Calculated properties

PET-OMat-S (machine-learned potential) run on Cd5 Mg3 S5 Te3 (P3m1, #156) (remark: without LO-TO splitting) finished: ω_max(Γ) = 354 cm^-1
HSEsol+SOC run on Mg2 O5 Sn1 Zn2 (R3m, #160) finished: volume per atom = 12.6 A^3/atom
PET-OMat-S+D3(BJ) (machine-learned potential) run on alpha-Bi2SeO5 (Aem2, #39), (100) plane strained biaxially by +1.6% (remark: without LO-TO splitting) finished: ω_max(Γ) = 774 cm^-1
MACE-MPA-0 (machine-learned potential) run on Sc4As3Se (Cmmm) finished: volume per atom = 20.6 A^3/atom
r²SCAN run on C3 Si3 Sn2 (Pm, #6), (100) plane strained biaxially by -0.5% finished: mean density of states in a window of roughly ±0.2 eV centred on EF = 0.178 states/eV per atom, strain energy Es = 0.402 meV/atom, average in-plane stress (σxx + σyy)/2 (tensile > 0) = -0.981 GPa
r²SCAN run on Ag1 F6 Ga1 Rb1 (C2, #5) finished: theoretical energy gap = 0.00 eV
GGA-PBEsol run on Al1 Li2 Se4 Tl1 (I-4, #82), (001) plane strained biaxially by -1% (remark: without LO-TO splitting) finished: ω_max(Γ) = 376 cm^-1
GGA-PBEsol run on Al1 La3 Y2 (P4/mmm, #123), lattice fixed to that of MgLa3Y2 finished: mean density of states in a window of roughly ±0.2 eV centred on EF = 1.410 states/eV per atom, unscreened plasma energy averaged over polarisation directions = 3.275 eV, ωp (basal plane) = 3.525 eV, free-carrier plasma energy in the c direction = 2.708 eV, direction-averaged resistivity scaling figure of merit (ρ0λ) = 15.21 10⁻¹⁶ Ω m², ρ0λ within the basal plane = 13.21 10⁻¹⁶ Ω m²
optB88-vdW run on Ta1 Te4 (P4/mcc, #124), +1.6% [001] uniaxial strain finished: strain energy Es = 2.367 meV/atom, σ (uniaxial, tension positive) = 1.510 GPa
DD-r²SCANH run on PdTeO3 (P21/m), +1% biaxial strain in the (001) plane finished: theoretical direct band gap = 2.794 eV
PET-OMat-S (machine-learned potential) run on L10 AuCu (P4/mmm) (remark: without LO-TO splitting) finished: ω_max(Γ) = 188 cm^-1
HSE run on Au1 Ga6 La1 (P4/mmm, #123), under an applied pressure of 20 GPa finished: frequency of the lowest Γ-point optical mode (negative values denote imaginary frequencies) = 35.87 cm^-1
r²SCAN run on D1a WNi4, -2% [100] uniaxial strain finished: frequency of the lowest Γ-point optical mode (negative values denote imaginary frequencies) = 180.0 cm^-1
GGA-PBEsol run on Al1 B2 Ga1 N4 (Pm, #6) finished: electron effective mass = 0.79 m_e
PET-OMat-S (machine-learned potential) run on HfPdCuSi2 (I-4m2) finished: B0 = 155 GPa
r²SCAN+D3(BJ)-ATM run on monoclinic AlNbO4 (C2/m, #12) finished: theoretical energy gap = 4.04 eV
SCAN run on Mo1 Ti3 (Amm2, #38) finished: mean density of states in a window of roughly ±0.2 eV centred on EF = 1.281 states/eV per atom, average vF = 2.550 10⁵ m/s
GGA-PBEsol run on Ba2Ga2O5 (Imma) finished: theoretical direct band gap = 1.297 eV
PET-MAD-S 1.6 (machine-learned potential) run on Nb4 S1 Se7 (R3m, #160) (remark: doubtful: it includes the strain energy of another functional's geometry) finished: ΔH_mix relative to NbSe2 (R3m) and NbS2 (R3m) = -2.294 meV/atom
HSE06+BSE run on SrSnTeO6 (P312) finished: Eb (lowest direct exciton) = 1.044 eV, index of refraction at 589 nm (excitons included) = 1.886
GGA-PBEsol run on Cu2CdSnSe2Te2 (Fmm2) finished: volume per atom = 26.6 A^3/atom
MACE-MPA-0 (machine-learned potential) run on Co1 Si1 Sn1 (P21/m, #11) finished: GH = 28.22 GPa, E_VRH = 75.88 GPa, VRH Poisson's ratio = 0.344, polycrystalline longitudinal elastic wave velocity vl = 4.065 km s⁻¹, transverse wave speed cT in a polycrystalline solid = 1.981 km s⁻¹, Debye temperature ΘD from the average sound velocity = 263.9 K
PET-OMat-S (machine-learned potential) run on Sc2RuMg (P4/mmm), at 1.5 GPa finished: frequency of the lowest Γ-point optical mode (negative values denote imaginary frequencies) = 136.3 cm^-1
r²SCAN run on B2 S3 (Cmc21, #36) finished: directional harmonic mean hole mass ⟨1/mh*⟩⁻¹ = 0.482 m_e